Simulation summary

ordered CoP<sub>0.5</sub>As<sub>0.5</sub> in P-6m2 / PET-OMat-S (machine-learned potential) / atomic volume 12.9 A^3/atom
BaCu<sub>2</sub>As<sub>2</sub> in C2/m / GGA-PBE / D(E) averaged from about 0.2 eV below to about 0.2 eV above E<sub>F</sub> 0.450 states/eV per atom
RbScFeN<sub>2</sub> in P-4m2 / MACE-MPA-0 (machine-learned potential) (remark: not the ground state) / K<sub>0</sub> 39 GPa
ScAl<sub>3</sub>O<sub>6</sub> in R3, [0001] axis strained uniaxially by +3.6% / GW (G₀W₀@PBE) / theoretical band gap 8.09 eV